Computed values

According to DD-PBE0 on HSE06 geometries, Ti on In's site next to interstitial O in bixbyite In2O3 (Ia-3) (charge +2, spin 1/2, on the In site with 6 O at a mean 2.19 Å, about C1 symmetry, nucleus: Ti with 7 O at 1.91 to 2.13 Å, part of the defect, 2.13 Å from the atom with the most spin) (remark: transition-metal guests' couplings missed their lab check) has an isotropic HFCC of titanium-47 of 1.12 MHz and an axial component of the ⁴⁷Ti hyperfine tensor, (A∥ − a_iso)/2 of 0.26 MHz.
At the HSE06 level, Ag on Ti's site in rutile TiO2 (P42/mnm) (charge 0, spin 1/2, about D2h symmetry, nucleus: Ti with 6 O at 1.92 to 2.02 Å, 2.97 Å from the atom with the most spin, mean of 2 alike) (remark: hardly checked against measurements for such a metal; this charge is never the stable one) shows an isotropic HFCC of titanium-47 of 0.82 MHz and an axial component of the ⁴⁷Ti hyperfine tensor, (A∥ − a_iso)/2 of 0.19 MHz.
According to r2SCAN on HSE06 geometries, P on Si's site next to Ti on Hf's site in HfSiO4 (I41/amd) (charge -1, spin 1, about Cs symmetry, nucleus: Ti with 7 O at 2.13 to 2.46 Å, part of the defect and with the most spin) (remark: transition-metal guests' couplings missed their lab check; much of the isotropic part may be the PAW potential's error; the orbital term is left out, and may be large; in a test radical the isotropic part was over 25% off the all-electron value) has an isotropic HFCC of titanium-47 of 24.1 MHz.
At the DD-PBE0 on HSE06 geometries level, Hg incorporated on the Ti sublattice (Hg_Ti) in antiferrodistortive strontium titanium trioxide (charge -1, spin 1/2, about C1 symmetry, nucleus: Ti with 6 O at 1.87 to 2.08 Å, 3.93 Å from the atom with the most spin) (remark: this charge is never the stable one; some of the distortion may be the host's own) shows an isotropic HFCC of titanium-47 of -6.94 MHz, an axial component of the ⁴⁷Ti hyperfine tensor, (A∥ − a_iso)/2 of -1.60 MHz, a ⁴⁷Ti QCC of -20.1 MHz and a Voronoi spin population of the atom of 0.013 electrons.
According to PBEsol on HSE06 geometries, Ba on Hf's site next to Ti on Hf's site in monoclinic HfO2 (P21/c) (charge -1, spin 1/2, about C1 symmetry, nucleus: Ti with 6 O at 1.85 to 2.18 Å, part of the defect, 2.97 Å from the atom with the most spin) (remark: transition-metal guests' couplings missed their lab check; this charge is never the stable one) has an isotropic HFCC of titanium-47 of 2.53 MHz and an axial component of the ⁴⁷Ti hyperfine tensor, (A∥ − a_iso)/2 of 0.42 MHz.